orthorhombic HfMoWTiO8 (#47)
functional: MS2
remark: doubtful: it includes the strain energy of another functional's geometry
mixing enthalpy with respect to Pmmm HfW2TiO8 and Pmmm HfMo2TiO8: -8.906 meV atom⁻¹